1. Nb<sub>4</sub>Ta<sub>3</sub>Zn (P4/mmm): r2SCAN meta-GGA ε<sub>2</sub> at 0.5 eV excluding the intraband (Drude) term 99, ε<sub>2</sub> at 0.75 eV excluding the intraband (Drude) term 59, ε<sub>2</sub> at 1 eV excluding the intraband (Drude) term 43, ε<sub>2</sub> at 1.25 eV excluding the intraband (Drude) term 35, ε<sub>2</sub> at 1.5 eV excluding the intraband (Drude) term 27, ε<sub>2</sub> at 2 eV excluding the intraband (Drude) term 21
2. Al<sub>3</sub>GeLa<sub>2</sub> (P-6m2): r2SCAN meta-GGA ε<sub>2</sub> at 3 eV excluding the intraband (Drude) term 13, ε<sub>2</sub> at 5 eV excluding the intraband (Drude) term 9.5